According to PBEsol, CsLiSe (space group P4/nmm) has a max. Γ phonon freq. (computed cell) of 347.5 cm⁻¹. According to r2SCAN, ordered Mg0.25Zn0.75S0.5Se0.5 (space group Pm) has a max. Γ phonon freq. (computed cell) of 368.3 cm⁻¹. At the r2SCAN level, BaSrZnSeO6 (space group F-43m) shows a max. Γ phonon freq. (computed cell) of 680.4 cm⁻¹. At the SevenNet-0 (machine-learned potential) level, PbGe3Sn2S2Se4 (space group Amm2) shows a max. Γ phonon freq. (computed cell) of 231.1 cm⁻¹. At the PBEsol level, Ca3SiS (space group Imma) shows a max. Γ phonon freq. (computed cell) of 345.6 cm⁻¹. According to PBEsol, MnHgCl2 (space group C2/m) (+1.6% biaxial strain in the (010) plane) has a max. Γ phonon freq. (computed cell) of 258.2 cm⁻¹, a maximum spin magnetic moment on a single atom of 4.398 Bohr magnetons, an energy relative to the unstrained structure of 0.974 meV per atom and an average in-plane stress (tensile positive) of 0.366 GPa. At the r2SCAN level, Co2Ge (space group Fm-3m) (remark: doubtful: the run may have ended in a false, metastable or unconverged electronic or spin state) shows a max. Γ phonon freq. (computed cell) of 259.3 cm⁻¹. At the r2SCAN level, Ag2HgSnSe3S (space group Cm) shows a max. Γ phonon freq. (computed cell) of 313.9 cm⁻¹ and a mixing energy relative to Ag2HgSnS4 and Ag2HgSnSe4 in the I-42m structure of 0.816 meV per atom. According to rVV10, ZrSeS (space group Cm) has a max. Γ phonon freq. (computed cell) of 306.8 cm⁻¹ and a mixing energy relative to ZrS2 and ZrSe2 in the P63mc structure of 3.929 meV per atom. At the r2SCAN level, Hg2MnZnS2Se2 (space group P1) (+3% biaxial strain in the (001) plane) shows a max. Γ phonon freq. (computed cell) of 269.8 cm⁻¹, a maximum spin magnetic moment on a single atom of 4.399 Bohr magnetons, an energy relative to the unstrained structure of 12.25 meV per atom and an average in-plane stress (tensile positive) of 2.586 GPa. According to PBEsol, LiAlTe2 (space group P3m1) has a max. Γ phonon freq. (computed cell) of 364.6 cm⁻¹. According to r2SCAN+D3(BJ), Ga2Se3 (space group Cmc21) has a max. Γ phonon freq. (computed cell) of 287.7 cm⁻¹.